crystal & symmetry & system & method & result \\
\hline
HfZr6In & Cmmm & P4/mmm order & PET-OMat-S (machine-learned potential) & V/N 23 Å3/atom \\
LaScRu2O6 & R3 & - & r2SCAN & theoretical band gap 0.0 eV \\
PtNi3Si2 & P-6m2 & pressure: 3 GPa & SevenNet-0 (machine-learned potential) & V/N 12 Å3/atom \\
C4S6 & P21/c & - & rVV10 & theoretical band gap 1.5 eV \\